First-principles data

Al3 As3 V2 [R32, rhombohedral] by PET-OMat-S (machine-learned potential) -> shear modulus (VRH average) 31.96 GPa, Hill Young's modulus EH 85.52 GPa, c11 127.5 GPa, c12 70.11 GPa, c13 65.69 GPa, c33 134.3 GPa
sodium selenide [P63/mmc, hexagonal], keeping the Na2S lattice by PBE -> shear modulus (VRH average) 14.55 GPa, Hill Young's modulus EH 38.93 GPa, c11 76.70 GPa, c12 58.14 GPa, c13 21.87 GPa